DFT results

Q: What does PW91 give for delafossite CuInO2 [R-3m]?
A: The lowest optical-branch frequency at the BZ center (negative for an imaginary mode) is 115.9 cm⁻¹.